| compound | symmetry | case | functional | average nearest-neighbor outward relaxation at the defect site [Å] | maximum host-atom displacement [Å] |
|---|---|---|---|---|---|
| InAl4P4Sb | R3m | neutral Sb vacancy, 40-atom cell | r2SCAN | -0.260 | 0.284 |
| Al₅Ga₃P₄As₄ | R3m, #160 | neutral P vacancy defect (Vac_P) (site 3 of 4), 48-atom cell | r2SCAN | -0.129 | 0.564 |